DFT results

At the LDA (VWN) level, gamma-TiH (P42/mmc) (+3% (001) biaxial strain, out-of-plane dimension fixed) shows a density of states within about 0.2 eV of the Fermi level of 0.663 states/eV per atom and a mean Fermi velocity of 2.288 10⁵ m/s. At the PBEsol level, Ga2Ca (P6/mmm) shows a density of states within about 0.2 eV of the Fermi level of 0.441 states/eV per atom and a mean Fermi velocity of 7.034 10⁵ m/s. At the PBE+D3(BJ) level, As2P5I3 (Cm) (at p = 2 GPa) (remark: doubtful) shows a density of states within about 0.2 eV of the Fermi level of 0.321 states/eV per atom. At the optB88-vdW level, NiMnSe2 (R-3m) (remark: doubtful) shows a density of states within about 0.2 eV of the Fermi level of 0.300 states/eV per atom, a mean Fermi velocity of 4.164 10⁵ m/s, a spin polarisation near the Fermi level of 57.70 % and a largest spin moment on one atom of 3.858 μB. At the r2SCAN level, L12 FePt3 (remark: not the ground state) shows a density of states within about 0.2 eV of the Fermi level of 0.703 states/eV per atom, a mean Fermi velocity of 4.299 10⁵ m/s, a spin polarisation near the Fermi level of -22.58 % and a largest spin moment on one atom of 3.478 μB. In experiments on FePt3 (Pm-3m), the ordered moment is 3.3 μB (for Fe). According to r2SCAN, MgNiN2Cl2 (Amm2) has a density of states within about 0.2 eV of the Fermi level of 0.351 states/eV per atom. At the PBE level, MgCa2Li (Fm-3m) ((001) plane strained biaxially by -0.5%) shows a density of states within about 0.2 eV of the Fermi level of 1.098 states/eV per atom, a mean Fermi velocity of 4.370 10⁵ m/s, an energy relative to the unstrained cell of 0.125 meV/atom and a mean in-plane stress, positive in tension of -0.095 GPa. According to PBE, Al3Ta (Imm2) has a density of states within about 0.2 eV of the Fermi level of 0.383 states/eV per atom, a mean Fermi velocity of 6.628 10⁵ m/s, a Drude plasma energy (mean over directions) of 6.043 eV and a resistivity times mean free path, ρλ (mean over directions) of 11.54 10⁻¹⁶ Ω m². At the BLYP level, VTaN2 (Imm2) (remark: doubtful) shows a density of states within about 0.2 eV of the Fermi level of 0.101 states/eV per atom. According to RPBE, SnAgNi2 (F-43m) has a density of states within about 0.2 eV of the Fermi level of 0.700 states/eV per atom and a mean Fermi velocity of 5.129 10⁵ m/s. According to r2SCAN+rVV10, cubic perovskite RuBaO3 has a density of states within about 0.2 eV of the Fermi level of 0.252 states/eV per atom, a spin polarisation near the Fermi level of -50.81 % and a largest spin moment on one atom of 1.648 μB. At the rev-vdW-DF2 level, Sn2TiS3Se3 (P3m1) (-2.4% (0001) biaxial strain, out-of-plane dimension fixed) shows a density of states within about 0.2 eV of the Fermi level of 0.105 states/eV per atom, an energy relative to the unstrained cell of 13.64 meV/atom and a mean in-plane stress, positive in tension of -3.928 GPa. At the rev-vdW-DF2 level, SnMoS4 (P3m1) (at 8 GPa) shows a density of states within about 0.2 eV of the Fermi level of 0.184 states/eV per atom. At the r2SCAN level, GaAlNAs (Cm) shows a density of states within about 0.2 eV of the Fermi level of 0.106 states/eV per atom. According to LDA, WK2Cl6 (Fm-3m) ((001) plane strained biaxially by +1%) has a density of states within about 0.2 eV of the Fermi level of 1.101 states/eV per atom. According to PBE, SnAuNi2 (Cmcm) (under uniaxial strain of +1.2% in the [100] direction) has a density of states within about 0.2 eV of the Fermi level of 0.543 states/eV per atom. At the LDA level, TiSi (Cmmm) shows a density of states within about 0.2 eV of the Fermi level of 0.598 states/eV per atom. According to PBEsol, a 2D form of WTaTe4 has a density of states within about 0.2 eV of the Fermi level of 0.660 states/eV per atom. At the WC level, HfTiTaN3 (P3m1) shows a density of states within about 0.2 eV of the Fermi level of 0.375 states/eV per atom. According to RPBE, LaMnPS (P4/nmm) (at 12 GPa) has a density of states within about 0.2 eV of the Fermi level of 0.444 states/eV per atom, a spin polarisation near the Fermi level of -1.20 % and a largest spin moment on one atom of 1.517 μB. According to PBEsol, CoCu3 (R-3m) (-4.5% biaxial strain in the (11-20) plane, other dimensions held) has a density of states within about 0.2 eV of the Fermi level of 0.655 states/eV per atom, a mean Fermi velocity of 4.188 10⁵ m/s, a spin polarisation near the Fermi level of -44.22 %, a largest spin moment on one atom of 1.318 μB, an energy relative to the unstrained cell of 66.02 meV/atom and a mean in-plane stress, positive in tension of -24.04 GPa. According to LDA, B2 FeCo has a density of states within about 0.2 eV of the Fermi level of 0.859 states/eV per atom, a mean Fermi velocity of 3.317 10⁵ m/s, a spin polarisation near the Fermi level of -61.89 % and a largest spin moment on one atom of 2.610 μB. In the lab, FeCo (Pm-3m) shows an ordered moment of 3.05 μB (ordered CsCl type, for Fe, approximate). According to WC, NaCl-type HgTe has a density of states within about 0.2 eV of the Fermi level of 0.563 states/eV per atom and a mean Fermi velocity of 8.476 10⁵ m/s. At the LDA level, Cu2Au2NaP4 (P-3m1) (remark: doubtful) shows a density of states within about 0.2 eV of the Fermi level of 0.426 states/eV per atom.